Simulation summary

r²SCAN run on MoReS3Se, ultrathin sheet, uniaxial strain ε_xx = +1.5%, x ∥ shortest lattice vector (remark: doubtful) finished: work function = 4.70 eV
GGA-PBEsol run on TiSSe, sheet, on the lattice of MoSSe (remark: doubtful) finished: work function = 5.66 eV
revPBE+D3(BJ)+U run on SnCuO2, ultrathin sheet (remark: doubtful) finished: work function = 5.10 eV
LDA run on cobalt(IV) oxide, ultrathin sheet, uniaxial ΔL/L_0 = +0.8% along the in-plane direction orthogonal to a shortest lattice vector finished: work function = 7.96 eV
GGA-PBEsol run on ordered VS1.5Se0.5, ultrathin sheet (remark: doubtful) finished: work function = 5.70 eV
LDA run on SnSeTe, ultrathin sheet, lattice parameters set to MoSeTe values (remark: doubtful) finished: work function = 5.77 eV
RPBE+U run on Sr2FeO2I2, ultrathin sheet finished: work function = 3.84 eV
GGA-PBEsol run on HfNbS4, ultrathin sheet finished: work function = 5.46 eV
r²SCAN run on Nb2S3Se, sheet, +1.2% biaxial strain in its plane (remark: doubtful) finished: work function = 6.13 eV
GGA-PBE run on TiSnS4, ultrathin sheet, uniaxial strain ε_xx = -1.5%, x ∥ shortest lattice vector finished: work function = 6.28 eV
GGA-PBEsol run on nickelous oxide, ultrathin sheet finished: work function = 4.88 eV
GGA-PBE run on MoReS4, sheet finished: work function = 4.46 eV
HSE06 run on WTe2, sheet (remark: doubtful: this k-mesh is coarse for a metal) finished: work function = 4.57 eV
rev-vdW-DF2 run on GeSb2Se4, ultrathin sheet, biaxial in-plane strain ε = +1.6% (remark: doubtful) finished: work function = 5.19 eV
GGA-PBEsol run on C, sheet, +1.2% biaxial strain in its plane finished: work function = 4.41 eV
r²SCAN+SOC run on MgSiS3, ultrathin sheet (remark: doubtful) finished: work function = 7.20 eV